[PBEsol] L12 FePd3 (Pm-3m), Ta substituting for Pd, 1 in 24: substitution energy E_sub = -0.87 eV
[HSE06+D3] monoclinic GeSbSe (C2/m), 2D form, 1 layer: IP = 4.99 eV
[r2SCAN] tetragonal ZrTiGe (I4/mmm), (0 0 1) surface plane, 14.8 Å film: density of states within about 0.2 eV of the Fermi energy = 1.007 states/eV per atom
[TM] tetragonal ordered LiTiPtAl₀.₂₅Ga₀.₇₅ (I4mm) (remark: doubtful: it includes the strain energy of another functional's geometry): mixing enthalpy with respect to P4/nmm LiTiPtGa and P4/nmm LiTiPtAl = 1.541 meV atom⁻¹
[WC] LaAu2ZnAl2 (P-3m1), (11-20) surface, 4.4 Å film: density of states within about 0.2 eV of the Fermi energy = 0.719 states/eV per atom
[HSE06] tetragonal Ba₂RhIr₃Sn₄ (P4̄m2), neutral Rh(Sn) (site 1 of 3), 30-atom cell, from the pure elements (remark: doubtful: it includes the strain energy of another functional's geometry): formation energy E_f = 1.62 eV
[AM05] monoclinic Co₃C₂Se₂O₁₀ (C2/m), neutral Co(Se), 34-atom cell (remark: doubtful: the moment doesn't fit the electron count, so bands are partly filled on this k-mesh): total spin magnetic moment of the cell = 18.5 μB, largest local magnetic moment (spin contribution) = 2.606 μB
[TASK] tetragonal W₄C₃ (I4/mmm): density of states within about 0.4 eV of the Fermi energy = 0.365 states/eV per atom